Calculated properties

r2SCAN run on copper silicide CuSi (Pm-3m, No. 221) finished: density = 5.771 g/cm³, mean distance to the nearest neighbour = 2.578 Å, lattice constant a = 2.976 Å, mean distance from the Cu site to its 8 nearest neighbours = 2.578 Å
BEEF-vdW run on lanthanum zirconium palladium antimonide LaZrPd2Sb2 (P-3m1, No. 164) finished: formation energy = -0.9 eV per atom
WC run on CuAgZnSnS4 (I-4) (remark: doubtful: it includes the strain energy of another functional's geometry) finished: energy of mixing from Cu2ZnSnS4 and Ag2ZnSnS4 in the I-4 structure = 8.609 meV/atom
PBEsol run on ZrPd2O6 (P-31m), +1% uniaxial strain along [1-100] finished: lowest optical phonon at the zone centre (negative if imaginary) = 191.2 cm⁻¹
M11-L run on sodium bismuth fluoride NaBiF4 (P4/mmm, No. 123) finished: mean electron effective mass = 0.54 electron masses
r2SCAN+rVV10 run on TiNiAl intermetallic (P6_3/mmc, No. 194) finished: density of states within about 0.2 eV of the Fermi level = 0.746 states/eV per atom
AM05 run on BaCu4As2 (R-3m) finished: formation energy = -0.3 eV per atom
HSE06 run on NbAgCo2Ni2 intermetallic (Imm2, No. 44) finished: calculated band gap = 0.0 eV
r2SCAN run on ordered Mg0.5Cd0.5SiAs2 (I-4, No. 82), under uniaxial strain of +2.4% in the [110] direction, other dimensions fixed finished: energy relative to the unstrained cell = 4.810 meV/atom, uniaxial stress, positive in tension = 2.659 GPa
HSE06 run on CaSc2PdPt intermetallic (Cmcm, No. 63) finished: density of states within about 0.2 eV of the Fermi level = 0.559 states/eV per atom
PBEsol run on TaSr2NO3 (Cmcm, No. 63), -3.6% biaxial strain in (010), no Poisson relaxation finished: mean in-plane stress, positive in tension = -14.39 GPa
HSE06 run on ordered HgTe0.75S0.25 (P-43m, No. 215) (remark: doubtful: it includes the strain energy of another functional's geometry) finished: energy of mixing from HgTe and HgS in the F-43m structure = 24.36 meV/atom
PBEsol run on calcium silver oxide CaAgO2 (P4/mmm, No. 123) finished: lowest optical phonon at the zone centre (negative if imaginary) = -63.95 cm⁻¹
HSE06 run on cobalt iodide CoI3 (R-3, No. 148) finished: calculated smallest direct gap = 1.756 eV
HSE06+D3 run on SiGeCl4 (Pmn21), +3% biaxial strain in the (100) plane finished: lattice constant a = 4.071 Å, lattice constant b = 6.998 Å, lattice constant c = 13.54 Å, density = 2.087 g/cm³, mean distance to the nearest neighbour = 2.090 Å, shortest distance from Ge to its first shell of neighbours = 2.146 Å
mBEEF run on TaSTe (F-43m, No. 216) finished: volume = 25 Å³ per atom